ordered Mg0.5Zn0.5Li3 (P4/mmm, tetragonal), using the MgAg6Zn cell parameters; GGA-PBEsol; density of states within about 0.2 eV of the Fermi energy 0.397 states/eV per atom
S1 Sn1 (P63/mmc, hexagonal); WC; density of states within about 0.2 eV of the Fermi energy 0.202 states/eV per atom; mean carrier speed at the Fermi energy 6.494 10⁵ m/s
Ir1 Ru3 (Pmm2, orthorhombic); revPBE; density of states within about 0.2 eV of the Fermi energy 0.858 states/eV per atom
Nb1 S1 Se1, isolated sheet, εyy = +4.5%, other strain components zero, y in-plane and ⊥ shortest lattice vector; DFT-LDA; density of states within about 0.2 eV of the Fermi energy 0.927 states/eV per atom; strain energy 19.34 meV atom⁻¹; σ2D (uniaxial, tensile positive) 4.307 N/m
Ir1 O2, isolated sheet, biaxial in-plane strain ε = +1%; GGA-PBEsol; density of states within about 0.2 eV of the Fermi energy 0.862 states/eV per atom; strain energy 3.684 meV atom⁻¹; mean in-plane stress (σxx + σyy)/2 (negative in compression) 1.981 N/m
Ga (Fm-3m, cubic); GGA-PBEsol; density of states within about 0.2 eV of the Fermi energy 0.421 states/eV per atom
ZrCr2MoN4 (P3m1); rSCAN (remark: not the ground state); density of states within about 0.2 eV of the Fermi energy 0.370 states/eV per atom; spin polarization near the Fermi level 14.17 %; maximum spin magnetic moment on a single atom 2.758 μB
Pb1 Se3 Sn1, isolated sheet, uniaxially strained in-plane by +2.4%, normal to a shortest lattice vector; GGA-PBE; density of states within about 0.2 eV of the Fermi energy 0.338 states/eV per atom
Ge2 Si3 Sn1 (P3m1, trigonal), under uniaxial strain of -1% in the [1-100] direction; PW91; density of states within about 0.2 eV of the Fermi energy 0.062 states/eV per atom
ordered Sn0.25Si0.625Ge0.125 (P3m1, trigonal), under uniaxial strain of -1% in the [11-20] direction; GGA-PBE; density of states within about 0.2 eV of the Fermi energy 0.065 states/eV per atom
Sb (Pm-3m, cubic); WC; density of states within about 0.2 eV of the Fermi energy 0.477 states/eV per atom; mean carrier speed at the Fermi energy 15.97 10⁵ m/s
Cu1 Ir1 (Cmmm, orthorhombic); GGA-PBEsol; density of states within about 0.2 eV of the Fermi energy 0.966 states/eV per atom; mean carrier speed at the Fermi energy 4.241 10⁵ m/s